Relaxed structures from a DFT study of Sn on In's site near the interface of amorphous HfO2 on amorphous In3GaZn2O8

They can include metastable forms and reference structures, such as a clean host or a free molecule. Learned potentials proposed many of the starting structures, and made any amorphous part.

A periodic cell (Ga10Hf40In29O160SnZn20, net moment 1 μB), relaxed in r2SCAN:
260
Lattice="11 0 0 0 11 0 0 0 26.6804" pbc="T T T"
O 4.369 5.739 0.322
In 1.723 9.241 0.269
O 5.077 0.017 0.499
Ga 0.849 4.087 0.737
O 3.483 8.266 0.714
In 9.646 1.801 0.941
O 10.509 5.393 0.902
Zn 5.123 1.881 1.075
O 0.396 7.794 1.143
O 7.007 5.294 1.426
Zn 6.91 7.391 1.424
O 7.419 9.66 1.479
O 8.857 7.334 1.585
In 9.616 9.386 1.799
In 1.939 0.964 1.886
O 1.971 5.08 1.931
O 0.704 10.247 1.901
O 0.622 2.653 1.983
In 4.875 9.521 1.951
In 3.671 6.523 2.097
Zn 7.23 0.414 2.3
In 8.88 5.262 2.327
O 3.607 2.169 2.401
Ga 0.745 6.447 2.402
O 9.239 0.412 2.486
O 6.5 2.308 2.47
Zn 5.921 4.133 2.481
O 5.393 7.621 2.752
O 9.21 3.207 2.85
O 3.126 10.424 2.912
Zn 3.025 3.814 3.24
O 2.116 7.343 3.293
O 4.589 5.033 3.476
O 5.775 10.735 3.537
O 10.548 5.809 3.661
In 1.539 9.256 3.702
Zn 4.217 0.858 3.841
O 10.264 9.073 3.884
Zn 7.731 2.433 3.995
Sn 10.974 3.438 4.015
O 7.908 5.631 4.24
O 0.532 1.467 4.38
In 9.916 0.111 4.541
O 1.799 4.019 4.708
In 5.755 6.607 4.669
In 9.236 7.37 4.678
O 7.277 8.107 4.874
O 7.982 0.698 4.964
In 6.625 9.953 5.328
O 3.431 1.352 5.477
O 9.843 3.712 5.635
O 7.073 3.115 5.705
O 3.826 6.939 5.67
O 1.838 9.334 5.764
Ga 8.069 4.685 5.876
In 2.599 5.293 6.205
In 1.496 1.134 6.277
O 4.726 9.735 6.323
O 6.312 5.536 6.368
O 10.636 0.011 6.541
Ga 3.342 8.492 6.53
O 9.903 7.916 6.561
Ga 4.229 0.437 6.887
Zn 5.493 3.609 6.874
In 7.607 1.427 6.997
Zn 0.315 9.156 6.997
O 7.444 10.353 7.221
O 5.538 1.592 7.404
O 3.806 4.245 7.482
O 8.82 5.303 7.468
O 1.007 5.54 7.466
In 10.585 3.986 7.71
O 2.725 0.306 7.914
O 0.837 2.258 7.953
Ga 9.139 7.049 7.954
O 9.078 2.345 8.081
Zn 6.335 6.082 8.183
O 2.831 8.102 8.265
In 10.286 0.572 8.583
O 6.316 4.097 8.8
O 7.531 7.552 8.761
O 0.488 9.761 8.879
Zn 1.464 6.73 8.973
In 7.01 9.664 9.105
O 10.412 7.021 9.296
Zn 5.395 1.309 9.419
Zn 2.117 1.942 9.379
In 4.29 4.468 9.546
In 2.632 9.801 9.532
O 4.963 10.38 9.609
O 7.272 1.222 9.688
O 9.036 10.03 9.745
In 8.002 3.373 9.756
O 10.039 4.246 9.82
O 5.254 6.441 9.831
O 3.975 2.45 9.893
O 2.632 5.643 10.237
Ga 10.505 8.799 10.269
O 10.413 1.202 10.535
O 1.343 8.016 10.719
O 2.309 0.456 10.755
Ga 9.796 5.913 10.797
In 6.995 7.062 11.015
In 3.737 7.202 11.109
O 1.64 2.96 11.207
O 7.997 5.262 11.176
O 6.641 9.094 11.185
In 8.499 0.571 11.253
O 9.16 7.664 11.342
In 10.59 3.032 11.607
O 3.539 9.161 11.622
Ga 5.144 10.131 11.578
O 8.476 2.695 11.775
Zn 0.753 0.388 11.854
In 3.56 1.924 11.943
O 4.045 4.076 12.104
In 2.021 4.791 12.117
O 10.804 9.692 12.085
O 5.438 0.895 12.237
O 10.863 5.245 12.195
O 5.378 6.769 12.547
In 1.345 8.355 12.8
Zn 8.048 4.219 12.912
In 9.127 8.802 13.11
O 8.069 10.707 13.055
O 10.813 1.511 13.166
O 2.575 6.592 13.207
Ga 4.975 5.107 13.269
O 2.61 1 13.583
O 5.21 9.86 13.689
O 6.395 4.106 13.805
O 10.709 7.515 13.891
O 1.224 3.934 13.974
Zn 5.866 8.049 13.99
O 7.718 7.697 14.071
Hf 6.362 0.428 14.225
Zn 3.381 10.371 14.341
O 9.199 4.602 14.421
Hf 10.977 5.6 14.391
Zn 9.774 0.72 14.683
Hf 1.181 2.037 14.698
O 2.24 8.776 14.693
O 4.314 5.3 15.011
O 5.201 1.939 15.099
O 8.078 0.443 15.41
Hf 3.14 6.992 15.356
O 0.479 10.945 15.387
Zn 8.289 6.716 15.57
O 10.428 2.427 15.677
O 4.899 7.981 15.681
Hf 5.817 3.905 15.776
O 1.49 5.92 15.849
O 2.463 2.384 16.234
O 5.855 10.771 16.187
O 10.001 5.963 16.269
O 3.115 10.727 16.297
O 7.483 2.813 16.387
Hf 9.256 3.87 16.435
O 6.947 5.46 16.388
Hf 1.365 9.744 16.669
Hf 4.341 1.212 16.851
O 7.648 7.954 17.049
Hf 5.819 8.944 17.205
Hf 7.792 0.928 17.33
O 2.516 7.833 17.303
O 4.654 3.419 17.353
O 10.809 8.299 17.38
O 0.144 4.119 17.599
Hf 0.652 6.428 17.669
O 9.488 10.693 17.665
Hf 2.027 3.325 17.918
O 8.628 4.655 18.223
O 5.945 1.284 18.319
O 9.244 2.087 18.257
Hf 9.048 8.817 18.336
Hf 7.079 6.029 18.353
O 5.313 7.395 18.432
O 4.497 9.91 18.531
O 7.233 10.037 18.529
O 1.296 10.677 18.478
O 3.364 1.886 18.68
O 2.195 5.191 18.727
O 0.897 2.143 19.129
Hf 10.49 0.569 19.233
Hf 5.241 3.006 19.44
Hf 10.056 3.684 19.434
O 5.984 4.825 19.356
Hf 3.599 8.153 19.352
O 10.685 5.876 19.51
O 8.353 7.196 19.491
O 1.483 7.722 19.741
O 10.015 9.49 20.004
Hf 5.913 10.711 20.043
Hf 2.507 0.672 20.088
O 6.832 2.441 20.502
Hf 1.534 5.783 20.645
O 4.525 1.048 20.727
O 9.828 1.946 20.713
O 8.726 4.507 20.739
O 3.627 6.597 20.661
O 2.728 9.705 20.732
O 5.106 9.051 20.918
O 0.644 0.186 21.008
O 0.494 3.997 21.043
O 4.282 3.697 21.133
Hf 9.305 6.354 21.139
Hf 0.711 9.076 21.193
O 7.349 10.677 21.391
O 2.304 1.927 21.714
O 0.11 6.982 21.889
Hf 7.498 3.481 21.99
Hf 0.321 2.147 22.078
O 8.039 7.618 22.09
Hf 4.409 5.497 22.207
O 6.423 5.203 22.379
O 2.271 5.636 22.54
Hf 4.157 2.153 22.641
Hf 3.919 9.132 22.582
Hf 8.218 9.533 22.663
O 1.972 8.564 22.824
O 10.234 9.397 22.8
O 4.205 0.033 23.103
O 8.872 5.372 23.09
O 6.197 2.362 23.251
O 8.908 2.616 23.279
O 4.814 7.364 23.273
O 4.047 4.058 23.621
O 0.61 0.67 23.717
O 0.442 3.252 23.819
Hf 7.271 6.591 23.799
Hf 1.363 6.866 23.826
O 8.632 10.924 24.25
O 7.286 8.651 24.264
O 3.22 1.834 24.544
Hf 9.731 4.211 24.545
Hf 7.535 1.708 24.674
Hf 10.518 10.245 24.688
O 3.765 9.199 24.848
O 6.15 0.185 24.908
O 10.946 5.904 24.91
O 5.774 5.79 24.993
O 2.814 6.301 25.056
Hf 4.145 0.119 25.243
Hf 1.188 1.895 25.249
O 0.59 8.496 25.245
O 8.065 3.507 25.502
O 8.415 6.269 25.493
Hf 3.876 4.312 25.592
Hf 4.503 7.379 25.582
Hf 7.291 9.893 26.076
O 10.865 0.567 26.199
O 10.622 3.114 26.219
O 9.297 9.152 26.219
O 5.315 3.134 26.32
O 2.192 3.486 26.292
Zn 6.764 4.679 26.304
Hf 10.036 7.113 26.352
O 2.398 0.302 26.485
O 7.941 0.958 26.632
O 6.053 8.29 26.555

A periodic cell (Ga10Hf40In29O160SnZn20, charge -1), relaxed in r2SCAN:
260
Lattice="11 0 0 0 11 0 0 0 26.6804" pbc="T T T"
O 4.362 5.719 0.306
In 1.724 9.224 0.276
O 5.077 10.99 0.485
Ga 0.837 4.069 0.728
O 3.491 8.249 0.704
In 9.643 1.789 0.941
O 10.491 5.367 0.874
Zn 5.124 1.861 1.063
O 0.409 7.753 1.123
O 6.991 5.28 1.42
Zn 6.909 7.385 1.418
O 7.416 9.645 1.471
O 8.858 7.321 1.561
In 9.629 9.367 1.803
In 1.923 0.941 1.901
O 0.602 2.618 1.939
O 1.964 5.055 1.93
O 0.714 10.207 1.904
In 4.868 9.509 1.959
In 3.678 6.498 2.089
Zn 7.241 0.379 2.338
In 8.875 5.252 2.308
O 3.599 2.159 2.382
Ga 0.758 6.437 2.407
O 9.246 0.39 2.48
O 6.481 2.272 2.472
Zn 5.932 4.109 2.5
O 5.396 7.605 2.745
O 9.194 3.196 2.832
O 3.13 10.41 2.931
Zn 3.022 3.794 3.254
O 2.135 7.327 3.293
O 4.587 5.019 3.476
O 5.781 10.704 3.555
O 10.557 5.775 3.65
Zn 4.242 0.867 3.815
In 1.567 9.234 3.769
O 10.285 9.048 3.888
Zn 7.745 2.408 3.979
Sn 10.963 3.468 4.008
O 7.906 5.62 4.22
O 0.537 1.491 4.364
In 9.951 0.097 4.542
O 1.811 3.986 4.741
In 5.754 6.59 4.667
In 9.239 7.361 4.686
O 7.27 8.079 4.909
O 8.006 0.674 4.957
In 6.64 9.935 5.353
O 3.456 1.368 5.451
O 9.836 3.725 5.647
O 7.077 3.092 5.683
O 3.867 6.91 5.749
O 1.88 9.194 5.848
Ga 8.069 4.672 5.855
In 2.609 5.27 6.219
In 1.508 1.268 6.264
O 6.308 5.486 6.35
O 4.745 9.725 6.377
O 10.696 0.044 6.554
O 9.89 7.959 6.566
Ga 3.402 8.446 6.636
Ga 4.236 0.446 6.858
Zn 5.49 3.586 6.85
In 7.626 1.427 6.978
Zn 0.317 9.178 7.001
O 7.477 10.356 7.236
O 5.554 1.577 7.408
O 3.797 4.187 7.489
O 8.793 5.339 7.456
O 1 5.57 7.457
In 10.557 4.022 7.719
O 2.72 0.374 7.877
Ga 9.119 7.09 7.946
O 0.838 2.322 7.969
O 9.074 2.343 8.095
Zn 6.426 6.041 8.155
O 2.977 8.091 8.451
In 10.305 0.58 8.59
O 6.342 4.054 8.788
O 7.523 7.579 8.766
O 0.527 9.749 8.905
Zn 1.394 6.704 8.991
In 7.026 9.697 9.124
O 10.379 7.028 9.294
Zn 5.402 1.315 9.415
Zn 2.093 2.05 9.414
In 4.33 4.444 9.536
In 2.642 9.951 9.483
O 4.922 10.396 9.623
O 7.273 1.177 9.72
In 8.011 3.349 9.775
O 10.027 4.259 9.831
O 5.316 6.392 9.764
O 9.068 10.033 9.76
O 3.985 2.448 9.916
O 2.663 5.631 10.191
Ga 10.516 8.789 10.29
O 10.427 1.232 10.539
In 3.727 7.366 10.664
O 2.292 0.523 10.768
Ga 9.778 5.926 10.806
O 1.292 7.893 10.76
In 6.973 7.069 11.043
O 1.636 3.013 11.206
O 7.98 5.271 11.183
O 6.59 9.095 11.165
In 8.535 0.574 11.274
O 9.143 7.675 11.35
In 10.598 3.06 11.645
O 3.474 9.161 11.606
Ga 5.101 10.136 11.594
O 8.481 2.7 11.796
Zn 0.746 0.388 11.869
In 3.555 1.954 11.968
O 4.029 4.084 12.116
In 2.034 4.856 12.087
O 10.824 9.684 12.084
O 5.421 0.901 12.249
O 10.86 5.265 12.194
O 5.237 6.819 12.469
In 1.367 8.342 12.807
Zn 8.082 4.25 12.925
O 8.051 10.681 13.048
In 9.122 8.794 13.126
O 10.792 1.501 13.174
Ga 4.972 5.157 13.227
O 2.256 6.484 13.452
O 2.598 0.998 13.587
O 5.179 9.857 13.67
O 6.401 4.169 13.771
O 10.679 7.568 13.943
Zn 5.806 8.028 13.948
O 1.206 3.903 13.951
O 7.665 7.657 14.012
Hf 6.351 0.418 14.211
O 9.257 4.637 14.409
Hf 0.071 5.65 14.394
Zn 3.369 10.374 14.359
Zn 9.772 0.714 14.707
Hf 1.171 2.043 14.695
O 2.248 8.777 14.717
O 4.326 5.319 14.988
O 5.212 1.954 15.07
O 8.065 0.433 15.403
Hf 3.112 6.963 15.389
O 0.468 10.934 15.387
Zn 8.307 6.721 15.523
O 10.421 2.415 15.694
Hf 5.83 3.92 15.738
O 4.881 7.98 15.667
O 1.521 5.836 15.957
O 2.464 2.408 16.223
O 5.825 10.771 16.163
O 10.025 5.988 16.267
O 3.1 10.756 16.307
O 7.5 2.824 16.353
Hf 9.27 3.899 16.407
O 6.968 5.465 16.362
Hf 1.361 9.743 16.663
Hf 4.338 1.243 16.828
O 7.646 7.961 17.018
Hf 5.807 8.942 17.18
Hf 7.789 0.943 17.319
O 4.681 3.426 17.325
O 2.509 7.838 17.322
O 10.804 8.311 17.383
O 0.116 4.11 17.612
Hf 0.634 6.44 17.702
O 9.482 10.697 17.652
Hf 1.999 3.333 17.909
O 8.621 4.653 18.205
O 5.938 1.289 18.299
O 9.22 2.075 18.278
Hf 7.081 6.03 18.328
Hf 9.033 8.823 18.319
O 5.308 7.393 18.413
O 4.493 9.899 18.522
O 7.223 10.041 18.507
O 1.288 10.675 18.475
O 3.358 1.907 18.666
O 2.186 5.174 18.751
O 0.886 2.135 19.121
Hf 10.478 0.562 19.233
O 5.979 4.835 19.337
Hf 3.591 8.146 19.34
Hf 5.238 3.016 19.422
Hf 10.034 3.673 19.433
O 10.67 5.866 19.517
O 8.35 7.197 19.472
O 1.466 7.707 19.734
O 10.003 9.49 19.993
Hf 5.904 10.704 20.026
Hf 2.501 0.67 20.067
O 6.824 2.446 20.488
O 4.517 1.04 20.707
O 9.819 1.935 20.716
O 8.703 4.506 20.724
Hf 1.522 5.771 20.655
O 3.619 6.599 20.66
O 2.722 9.697 20.713
O 5.105 9.046 20.908
O 0.642 0.178 21
O 0.478 3.988 21.041
O 4.28 3.695 21.12
Hf 9.292 6.348 21.135
Hf 0.703 9.071 21.184
O 7.344 10.671 21.372
O 2.3 1.922 21.696
O 0.099 6.974 21.887
Hf 7.489 3.476 21.986
Hf 0.318 2.136 22.075
O 8.027 7.615 22.075
Hf 4.403 5.492 22.201
O 6.416 5.197 22.369
O 2.265 5.628 22.538
Hf 4.152 2.144 22.628
Hf 3.916 9.122 22.571
Hf 8.213 9.53 22.649
O 1.968 8.557 22.808
O 10.229 9.389 22.786
O 4.197 0.024 23.089
O 8.863 5.364 23.074
O 6.189 2.35 23.235
O 8.902 2.609 23.269
O 4.817 7.356 23.261
O 4.04 4.047 23.606
O 0.605 0.66 23.709
O 0.44 3.242 23.806
Hf 7.263 6.587 23.793
Hf 1.357 6.864 23.826
O 7.285 8.649 24.248
O 8.63 10.92 24.231
O 3.215 1.825 24.53
Hf 9.727 4.199 24.537
Hf 7.529 1.698 24.667
Hf 10.512 10.232 24.684
O 3.768 9.187 24.832
O 6.144 0.175 24.894
O 10.939 5.894 24.892
O 5.768 5.776 24.98
O 2.811 6.296 25.043
Hf 4.139 0.108 25.235
Hf 1.181 1.88 25.247
O 0.589 8.486 25.234
O 8.048 3.507 25.48
O 8.411 6.261 25.475
Hf 3.871 4.294 25.58
Hf 4.501 7.369 25.577
Hf 7.287 9.887 26.074
O 10.863 0.547 26.189
O 10.608 3.094 26.189
O 9.292 9.14 26.205
O 5.307 3.108 26.296
O 2.177 3.489 26.267
Zn 6.751 4.666 26.301
Hf 10.033 7.101 26.342
O 2.396 0.291 26.474
O 6.063 8.267 26.532
O 7.944 0.948 26.609

A periodic cell (Ga10Hf40In29O160SnZn20, charge +1), relaxed in r2SCAN:
260
Lattice="11 0 0 0 11 0 0 0 26.6804" pbc="T T T"
O 4.378 5.748 0.328
In 1.721 9.254 0.262
O 5.074 0.031 0.511
Ga 0.862 4.097 0.735
O 3.473 8.275 0.726
In 9.647 1.803 0.932
O 10.528 5.41 0.914
Zn 5.124 1.893 1.07
O 0.383 7.825 1.16
O 7.014 5.301 1.429
Zn 6.914 7.4 1.428
O 7.428 9.659 1.484
O 8.86 7.339 1.622
In 9.618 9.396 1.792
In 1.951 0.976 1.882
O 1.981 5.095 1.926
In 4.878 9.523 1.943
O 0.707 10.272 1.911
O 0.648 2.687 2.019
In 3.668 6.536 2.095
Zn 7.224 0.431 2.255
In 8.885 5.263 2.323
O 3.613 2.174 2.407
Ga 0.74 6.452 2.393
O 9.24 0.426 2.487
O 6.508 2.326 2.467
Zn 5.912 4.144 2.462
O 5.389 7.627 2.76
O 9.223 3.211 2.854
O 3.128 10.431 2.913
Zn 3.023 3.825 3.221
O 2.107 7.342 3.298
O 4.589 5.037 3.474
O 5.781 10.749 3.523
O 10.556 5.8 3.658
In 1.539 9.257 3.677
Zn 4.218 0.855 3.845
O 10.26 9.083 3.88
Zn 7.73 2.429 3.991
Sn 10.981 3.429 4.007
O 7.921 5.638 4.24
O 0.529 1.46 4.382
In 9.907 0.116 4.536
O 1.793 4.024 4.687
In 5.753 6.614 4.665
In 9.233 7.37 4.655
O 7.279 8.115 4.857
O 7.981 0.702 4.964
In 6.62 9.96 5.31
O 3.422 1.348 5.475
O 9.851 3.697 5.617
O 7.077 3.115 5.7
O 3.814 6.941 5.653
O 1.823 9.353 5.736
Ga 8.068 4.684 5.868
In 2.595 5.295 6.198
In 1.494 1.103 6.276
O 4.715 9.735 6.289
O 6.311 5.542 6.355
O 9.906 7.9 6.537
Ga 3.327 8.5 6.504
O 10.624 10.999 6.527
Ga 4.226 0.43 6.886
Zn 5.493 3.607 6.87
In 7.598 1.423 7.006
Zn 0.31 9.145 6.989
O 7.428 10.347 7.204
O 5.53 1.591 7.388
O 8.828 5.294 7.448
O 3.808 4.255 7.466
O 1.003 5.531 7.451
In 10.586 3.975 7.702
O 2.718 0.281 7.901
O 0.837 2.245 7.938
Ga 9.139 7.04 7.937
O 9.082 2.34 8.062
Zn 6.325 6.079 8.177
O 2.798 8.104 8.225
In 10.282 0.568 8.576
O 7.529 7.544 8.736
O 6.314 4.095 8.783
O 0.474 9.759 8.86
Zn 1.458 6.725 8.967
In 7.004 9.65 9.09
O 10.408 7.016 9.278
Zn 5.393 1.305 9.417
Zn 2.104 1.936 9.378
In 4.286 4.465 9.543
In 2.62 9.783 9.53
O 4.966 10.376 9.583
O 7.274 1.232 9.661
In 8.001 3.376 9.748
O 9.026 10.03 9.725
O 10.037 4.241 9.804
O 5.25 6.435 9.824
O 3.967 2.446 9.872
O 2.627 5.644 10.223
Ga 10.495 8.797 10.258
O 10.407 1.199 10.525
O 2.3 0.449 10.741
O 1.333 8.023 10.699
Ga 9.793 5.91 10.784
In 6.993 7.056 11.012
In 3.739 7.183 11.129
In 8.49 0.572 11.24
O 1.635 2.956 11.19
O 7.995 5.256 11.16
O 6.635 9.086 11.164
O 9.156 7.662 11.326
In 10.586 3.028 11.604
O 3.539 9.154 11.587
Ga 5.142 10.125 11.565
O 8.471 2.693 11.761
Zn 0.75 0.386 11.852
In 3.557 1.921 11.93
O 4.046 4.079 12.079
In 2.016 4.785 12.106
O 10.796 9.69 12.07
O 5.433 0.892 12.211
O 10.857 5.238 12.18
O 5.388 6.762 12.543
In 1.337 8.35 12.787
Zn 8.043 4.213 12.905
O 8.054 10.7 13.034
In 9.122 8.801 13.1
O 10.809 1.509 13.16
O 2.586 6.595 13.174
Ga 4.973 5.099 13.262
O 2.606 0.999 13.569
O 5.202 9.859 13.671
O 6.389 4.095 13.794
O 10.704 7.507 13.872
O 1.222 3.933 13.96
Zn 5.866 8.05 13.988
O 7.717 7.694 14.061
Hf 6.358 0.425 14.218
Zn 3.376 10.371 14.336
O 9.193 4.596 14.413
Hf 10.969 5.594 14.383
Zn 9.777 0.724 14.687
Hf 1.181 2.036 14.693
O 2.239 8.771 14.675
O 4.31 5.3 14.999
O 5.196 1.934 15.09
O 8.076 0.439 15.397
Hf 3.139 6.996 15.351
O 0.482 10.948 15.382
Zn 8.284 6.717 15.565
O 10.43 2.432 15.672
O 4.898 7.982 15.676
Hf 5.815 3.902 15.769
O 1.485 5.923 15.834
O 2.461 2.383 16.23
O 5.854 10.768 16.179
O 9.996 5.959 16.261
O 3.114 10.723 16.29
O 7.48 2.809 16.38
Hf 9.25 3.87 16.433
O 6.948 5.455 16.384
Hf 1.362 9.744 16.669
Hf 4.339 1.21 16.845
O 7.646 7.952 17.047
Hf 5.818 8.944 17.203
Hf 7.791 0.925 17.322
O 4.657 3.416 17.348
O 2.514 7.832 17.294
O 10.807 8.296 17.376
O 0.14 4.121 17.597
Hf 0.648 6.425 17.658
O 9.487 10.692 17.661
Hf 2.022 3.324 17.914
O 8.625 4.653 18.225
O 5.944 1.282 18.315
O 9.241 2.086 18.255
Hf 9.047 8.815 18.333
Hf 7.075 6.028 18.35
O 5.309 7.393 18.428
O 4.495 9.91 18.53
O 7.231 10.036 18.525
O 1.293 10.677 18.476
O 3.362 1.887 18.677
O 2.191 5.191 18.724
O 0.894 2.145 19.13
Hf 10.486 0.57 19.232
Hf 5.239 3.004 19.434
Hf 10.053 3.685 19.433
O 5.984 4.822 19.359
Hf 3.599 8.153 19.35
O 10.684 5.879 19.511
O 8.348 7.196 19.491
O 1.485 7.725 19.743
O 10.015 9.488 20.003
Hf 5.913 10.713 20.039
Hf 2.505 0.673 20.085
O 6.828 2.433 20.503
Hf 1.533 5.786 20.641
O 4.522 1.047 20.727
O 9.824 1.949 20.715
O 3.627 6.596 20.661
O 2.726 9.707 20.735
O 8.729 4.51 20.75
O 5.104 9.052 20.917
O 0.641 0.19 21.009
O 0.494 3.997 21.046
O 4.287 3.695 21.136
Hf 9.303 6.36 21.134
Hf 0.71 9.078 21.191
O 7.346 10.678 21.394
O 2.304 1.927 21.716
O 0.109 6.985 21.892
Hf 7.492 3.478 21.984
Hf 0.322 2.152 22.072
O 8.036 7.623 22.096
Hf 4.409 5.496 22.202
O 6.425 5.206 22.383
O 2.271 5.636 22.54
Hf 4.157 2.153 22.637
Hf 3.917 9.136 22.577
Hf 8.21 9.536 22.668
O 1.968 8.567 22.829
O 10.226 9.404 22.806
O 4.213 0.033 23.109
O 8.876 5.382 23.105
O 6.197 2.365 23.263
O 8.898 2.623 23.289
O 4.807 7.369 23.281
O 4.046 4.06 23.624
O 0.612 0.669 23.724
O 0.438 3.25 23.828
Hf 7.273 6.592 23.798
Hf 1.364 6.866 23.82
O 7.281 8.652 24.276
O 8.625 10.927 24.267
O 3.218 1.833 24.547
Hf 9.732 4.213 24.545
Hf 7.531 1.718 24.682
Hf 10.517 10.25 24.684
O 6.15 0.189 24.922
O 10.948 5.909 24.919
O 3.753 9.205 24.861
O 5.776 5.796 24.995
O 2.814 6.303 25.065
Hf 4.147 0.123 25.243
Hf 1.194 1.899 25.248
O 0.587 8.5 25.253
O 8.085 3.504 25.532
O 8.412 6.28 25.513
Hf 3.881 4.321 25.592
Hf 4.501 7.385 25.576
Hf 7.293 9.891 26.074
O 10.867 0.573 26.208
O 10.636 3.122 26.243
O 9.299 9.155 26.231
O 5.326 3.148 26.326
O 2.206 3.48 26.306
Zn 6.778 4.695 26.299
Hf 10.042 7.118 26.351
O 2.4 0.31 26.499
O 6.039 8.304 26.575
O 7.934 0.96 26.656
